Calculated properties

compound; case; functional; remark; transition-state destabilization relative to the clean surface, both energies referenced to the gas (positive = less stable) [eV]
conversion of adsorbed 1,3-cyclohexadiene into cyclo[CH2CHCHCHCHCH]* and H* on Ru(0001) precovered with 4.9 C2H5/nm²; 1.02 nm² cell, chd: 1,3-cyclohexadiene; RPBE//rev-vdW-DF2; "the layer has a lower arrangement that the search missed; the layer rearranges into a higher form than its reference, and a lower one may exist; the search may have missed a lower arrangement of the layer"; 2.64